Computed values

| crystal | system | method | remark | result |
|---|---|---|---|---|
| amorphous SiO2 surface bearing 4.1 OH groups per nm² | MoCl5 adsorbed on a full inhibitor layer of methanesulfonic acid (bound by MeSO3H + OH* → CH3SO3* + H2O; 3.4 per nm²), in-plane cell area 1.45 nm² | HSE06-D3(BJ)//r²SCAN+rVV10 | not checked against measurements; one patch of a glass that a learned potential made; the slab has a lower form | non-dissociative adsorption energy (negative if bound) -0.81 eV |
| bare Cu(111) slab | reaction HfCp(NMe2)3 → Hf(C5H5)(NMe2)2* + NMe2* (HfCp(NMe2)3 = (cyclopentadienyl)tris(dimethylamido)hafnium) at a full inhibitor layer of pyridine (bound by pyridine → C5H4N* + ½ H2; 4.7 per nm²), lateral cell area 1.48 nm², under 10 Pa of gas | transition-state theory on rev-vdW-DF2//r²SCAN+rVV10 | not checked against measurements; a surface atom is drawn up, over an unknown barrier; from a constrained structure, not a true saddle; with estimated vibrations | base-10 logarithm of the unimolecular rate constant from the adsorbed state in s⁻¹ at 250 °C -23.0 |
| InGaZnO4 (amorphous, low density, 4.75 g/cm³) | Ga atom (bonded to 4 O; 3.00 Å from the defect) at an O vacancy (charge +2; the missing O was bonded to 1 In, 1 Ga and 1 Zn; nearest metals In at 2.4 Å, Zn at 2.5 Å, Ga at 3.0 Å, Ga at 3.4 Å and Zn at 3.8 Å) | LAK on r²SCAN geometries | such values missed their lab check; a learned potential made the glass; includes a lasting rearrangement of the glass | ⁷¹Ga quadrupolar coupling constant C_Q -8.6 MHz |
| reaction AlCpI2* → AlCpI* + I* on Al-terminated γ-TiAl(110) | - | rev-vdW-DF2 | this method missed its lab check; the barrier may be too low, as DFT didn't follow the whole path | activation barrier relative to the adsorbed reactant 0.74 eV; saddle-point energy with respect to the gaseous reactant -1.19 eV |